Simulation summary

alpha-Mg3Bi2 (space group P-3m1) by revPBE -> mean atomic volume 29.4 Å^3/atom
AlGa5N6 (space group #146) by r2SCAN meta-GGA -> mean atomic volume 11.3 Å^3/atom